Simulation summary

compound & space group & case & theory & remark & result \\
\hline
cubic O$_3$Y$_2$ & - & Al-on-Y substitution paired with an O interstitial, charge -2, C1 symmetry & HSE06 at r²SCAN's lattice & - & mean separation of the defect's aluminum atom from 3 neighbouring oxygen atoms 1.778 Å; minimum O-Al bond distance at the defect site 1.745 Å \\
amorphous InGaO_x (In/Ga = 3/1) & - & O atom (bonded to 4 In; 3.88 Å from the defect) at interstitial H (charge -1; as a hydroxyl; nearest metals In at 2.4 Å, Ga at 2.6 Å, In at 2.6 Å, In at 2.7 Å and In at 2.8 Å) & LAK on r²SCAN geometries & such values missed their lab check; a learned potential made the glass; it may ionize in a larger cell; metals trap two of the electrons, and in HSE06 such forms are almost never as stable as charge +1 & electric quadrupole coupling constant C_Q of the O-17 nucleus -2.10 MHz \\
atomic B on the stepped Ir(211) surface & - & 1.4 B atoms/nm², most stable site & RPBE on rescaled rev-vdW-DF2 geometries & the same calculation in rev-vdW-DF2 missed its lab check on pure metals & ΔE_B = E(B*) + (3/2) E(H$_2$, gas) − E(*) − E(BH$_3$, gas) -1.89 eV \\
amorphous In-Ga oxide (In:Ga = 1:5) & - & O atom (of a hydroxyl; neighbours Ga at 2.00 Å (which has 5 O), In at 2.23 Å (6 O), Ga at 2.26 Å (6 O); H at 0.981 Å; 0.98 Å from the defect) at interstitial H (charge +1; as a hydroxyl; nearest metals Ga at 2.4 Å, Ga at 2.6 Å, Ga at 2.7 Å, In at 2.8 Å and In at 2.9 Å), 1 eV broadening, energy scale calibrated to ZnO's measured peak & LAK with a full core hole on r²SCAN geometries & not checked against measurements; a learned potential made the glass & σ$_{peak}$ (O K-edge absorption, 1st of 2 peaks) 1.17 Mb; peak absorption cross section at the oxygen K edge (2nd peak out of 2) 1.26 Mb \\
Ti & P6$_3$/mmc, #194 & Ni interstitial & optB86b-vdW on r²SCAN geometries & not checked against measurements & Ni defect formation energy (reference: elemental bulk Ni) 1.11 eV \\
Al$_3$Ta & I4/mmm, #139 & D022 structure, in compression along [001], other stresses relaxed & RPBE & not checked against measurements & compressive σ$_{ideal}$ (Cauchy stress, first peak) 31.6 GPa; engineering compressive strain at the ideal compressive strength 14 % \\
α-cristobalite SiO$_2$(101) surface with 4.9 single silanol groups per nm² & - & band of the antisymmetric C-H stretch of CH3 bonded to N (the higher in wavenumber of 2 such; 5 modes per cell) at the reacting site after the step O-H* + HfCp(NMe2)3 → O-Hf(NMe2)3* + CpH, 1.6 nm² cell & DFT-PBEsol & not checked against measurements; the product may have lower forms; rough, from few k-points & IR band intensity per simulation cell (sum over both field directions parallel to the surface) 70 km/mol \\
Ni$_2$Si & Pnma, #62 & vacancy-mediated Al diffusion, on Ni's site, paired with a vacancy of Ni, axes b < a < c, rich limits set by the pure elements or spontaneous vacancies, ignoring other compounds & DFT-r2SCAN & this method missed its lab check; diffusion in real samples may be far faster & Q with thermal equilibrium vacancies (Ni-rich limit) 2.35 eV; Q with thermal equilibrium vacancies (Si-rich limit) 1.56 eV \\